First-principles data

CH3CHOH adsorbed on Ru(0001) precovered with 1.3 hfac per nm², 1.59 nm² cell, hfac: hexafluoroacetylacetonate by r2SCAN+rVV10//rev-vdW-DF2 (remark: the same calculation in rev-vdW-DF2 missed its lab check on clean surfaces; the clean surface's cell may differ in width) → change in adsorption energy from the clean surface (positive if weaker) -0.19 eV
N₂H₄(ads) on Ir(111) with an initial EtCp coverage of 1.2 per nm², lateral cell area: 1.61 nm² by optB88-vdW//rev-vdW-DF2 (remark: the same calculation in rev-vdW-DF2 missed its lab check on clean surfaces; the clean surface's cell may differ in width) → change in adsorption energy from the clean surface (positive if weaker) 0.26 eV
SiH₃Cl adsorbed on the CH₂CHCH₂-precovered (1.7 nm⁻²), Ni/Si-terminated NiSi(111) surface, lateral cell area: 1.16 nm² by rev-vdW-DF2 (remark: this method missed its lab check on clean surfaces; it binds differently on the clean surface) → change in adsorption energy from the clean surface (positive if weaker) -0.16 eV
adsorbed C₆H₆ on Mo(321) with preadsorbed O at 16.2 atoms/nm², lateral cell area: 1.11 nm² by r2SCAN+rVV10//rev-vdW-DF2 (remark: the same calculation in rev-vdW-DF2 missed its lab check on clean surfaces; it binds differently on the clean surface) → change in adsorption energy from the clean surface (positive if weaker) 2.12 eV
SiH2Cl2 adsorbed on Si-terminated CoSi2(111) precovered with 2.7 Me-amd per nm², 1.49 nm² cell, Me-amd: N,N'-dimethylacetamidinate by RPBE//rev-vdW-DF2 (remark: the same calculation in rev-vdW-DF2 missed its lab check on clean surfaces; the layer has a lower arrangement that the search missed; the clean surface's cell may differ in width) → change in adsorption energy from the clean surface (positive if weaker) 0.19 eV
CH₃CH(CH₃)OH adsorbed on the Rh(111) surface with 1.9 preadsorbed acetylacetonate ligands per nm², 1.57 nm² cell, acac: acetylacetonate by r2SCAN+rVV10//rev-vdW-DF2 (remark: the same calculation in rev-vdW-DF2 missed its lab check on clean surfaces; the slab's lower magnetic state isn't used; the clean surface's cell may differ in width) → change in adsorption energy from the clean surface (positive if weaker) -0.30 eV
SiH₂I₂ on Co/Si-terminated CoSi(100) with 8.5 preadsorbed Cl atoms/nm², lateral cell area: 1.17 nm² by r2SCAN+rVV10//rev-vdW-DF2 (remark: the same calculation in rev-vdW-DF2 missed its lab check on clean surfaces; the surface itself rearranges; it may split as it lands; an adsorbate has partly split; an adsorbed state may be short-lived; the slab's lower magnetic state isn't used; it binds differently on the clean surface) → change in adsorption energy from the clean surface (positive if weaker) 2.31 eV
AlH(CH₃) on Al/Sc-terminated Al₃Sc(111) with 5.2 preadsorbed I atoms/nm², lateral cell area: 1.16 nm² by rev-vdW-DF2 (remark: this method missed its lab check on clean surfaces; an adsorbed state may be short-lived) → change in adsorption energy from the clean surface (positive if weaker) 0.33 eV
SiHI₂ on the Si-terminated tetragonal WSi₂(112) surface at an initial F coverage of 14.5 atoms/nm², lateral cell area: 1.24 nm² by RPBE//rev-vdW-DF2 (remark: the same calculation in rev-vdW-DF2 missed its lab check on clean surfaces; the surface itself rearranges; the layer rearranges into a higher form than its reference, and a lower one may exist; an adsorbed state may be short-lived; the layer has a lower arrangement that the search missed; may include a further rebuilding of the surface) → change in adsorption energy from the clean surface (positive if weaker) 1.55 eV
H2 adsorbed on Si-terminated Mo3Si(110) precovered with 14.8 Si per nm², 1.35 nm² cell by r2SCAN+rVV10//rev-vdW-DF2 (remark: the same calculation in rev-vdW-DF2 missed its lab check on clean surfaces; the layer has a lower arrangement that the search missed; it binds differently on the clean surface) → change in adsorption energy from the clean surface (positive if weaker) 0.38 eV
SiH2Cl2 adsorbed on Ru/Si-terminated CsCl-type RuSi(110) precovered with 7.2 Cl per nm², 0.97 nm² cell by rev-vdW-DF2 (remark: this method missed its lab check on clean surfaces; the layer rearranges into a higher form than its reference, and a lower one may exist; an adsorbed state may be short-lived; it may split as it lands) → change in adsorption energy from the clean surface (positive if weaker) 1.09 eV